First-principles data

Compound	Case	Functional	Remark	Result
B3-type ZnO with Cd at 25% cation-site occupancy	fully relaxed, single Zn₃₆Cd₁₂O₄₈ SQS	HSE06 on r2SCAN+rVV10 geometries	this method missed its lab check	calculated band gap (counting any defect levels) 1.88 eV
Cd-substituted wurtzite ZnO (41.7% cation-site substitution)	fully relaxed, single Zn₂₈Cd₂₀O₄₈ SQS	HSE06 hybrid DFT	this method missed its lab check	calculated band gap (counting any defect levels) 1.72 eV
monoclinic Hf₀.₅Zr₀.₅O₂ of space group P21/c doped with Al (6.25% of cation sites) and Ge (3.12% of cation sites), compensated by vacancies on 1.56% of O sites	fully relaxed, single Zr₁₅Hf₁₄Al₂GeO₆₃ SQS	DFT-LDA	not checked against measurements	calculated band gap (counting any defect levels) 3.51 eV
antipolar orthorhombic (Pbca) HfO2 with Al on 3.12% of the cation sites and Ta on 3.12% of the cation sites	stress-free, one quasi-random Hf30AlTaO64 cell	HSE06 on r2SCAN+rVV10 geometries	not checked against measurements	calculated band gap (counting any defect levels) 5.33 eV
Ruddlesden-Popper phase Sr₂TiO₄ with 4 Ca substituted for Sr in a cell of 4 formula units	lowest-energy arrangement identified, zero stress, space group P4̄21m	HSE06 on r2SCAN+rVV10 geometries	not checked against measurements	calculated band gap 3.62 eV
Pca2₁ ZrO₂ with Lu on 3.12% and Nb on 3.12% of the cation sites	fully relaxed, single Zr₃₀LuNbO₆₄ SQS	r2SCAN+rVV10	not checked against measurements	calculated band gap (counting any defect levels) 3.56 eV
rutile TiO2 with 2 Y for Ti and 1 O vacancy in 8 formula units	lowest arrangement found, (110) film at +2% biaxial strain, space group Imm2	DFT-LDA	not checked against measurements; for one orientation of the dopants	calculated band gap 2.39 eV
Mg-Ta co-doped h-BN-like GaN (33.3% Mg, 16.7% Ta of cation sites), constrained to be planar	fully relaxed, single Ga₂₄Mg₁₆Ta₈N₄₈ SQS	HSE06 on r2SCAN+rVV10 geometries	this method missed its lab check	calculated band gap (counting any defect levels) 2.56 eV
Y-substituted wurtzite GaN (8.33% cation-site substitution)	(0001) thin film under -2% biaxial strain, one quasirandom Ga₄₄Y₄N₄₈ supercell	HSE06 on r2SCAN+rVV10 geometries	this method missed its lab check	calculated band gap (counting any defect levels) 3.33 eV
wurtzite GaN with 25% Zn and 25% Zr on the cation sublattice	no applied stress, one quasirandom Ga₂₄Zn₁₂Zr₁₂N₄₈ supercell, single-domain homogeneous reversal by way of the h-BN-type structure	HSE06 on r2SCAN+rVV10 geometries	-	calculated band gap (at the transition state) 2.17 eV
Pca2₁ ZrO₂	(001) film, in-plane biaxial strain -2%, best (lowest) unconstrained path found for reversing P in 32 f.u.	HSE06 on r2SCAN+rVV10 geometries	-	calculated band gap (at the transition state) 5.54 eV
GdAlO₃ with the ilmenite structure	fully optimized at 0 GPa, R3̄ space group	HSE06 on r2SCAN+rVV10 geometries	not checked against measurements; the ilmenite-type cell's phonons weren't tested; 4f levels left out	calculated band gap 6.24 eV
scandium-doped wurtzite GaN (50% of cation sites) with dopants only in alternate basal planes	Ga₂₄Sc₂₄N₄₈ cell at its equilibrium lattice parameters	HSE06 on r2SCAN+rVV10 geometries	this method missed its lab check	calculated band gap (counting any defect levels) 3.47 eV
monoclinic (P21/c) ZrO2 with Ga on 6.25% of the cation sites and compensating vacancies on 1.56% of the O sites	stress-free, one quasi-random Zr30Ga2O63 cell	HSE06 on r2SCAN+rVV10 geometries	not checked against measurements	calculated band gap (counting any defect levels) 5.18 eV
layered hexagonal GaN alloyed with In (33.3% of the cation sublattice), flat layers imposed	Ga₃₂In₁₆N₄₈ SQS supercell, one configuration, coherent with wurtzite (0001) at -2% biaxial strain	HSE06 on r2SCAN+rVV10 geometries	this method missed its lab check	calculated band gap (counting any defect levels) 2.20 eV
monoclinic Hf₀.₅Zr₀.₅O₂ of space group P21/c doped with Gd (12.5% of cation sites) and Si (6.25% of cation sites), compensated by vacancies on 3.12% of O sites	fully relaxed, single Hf₁₃Zr₁₃Gd₄Si₂O₆₂ SQS	r2SCAN meta-GGA	not checked against measurements; 4f levels left out	calculated band gap (counting any defect levels) 4.09 eV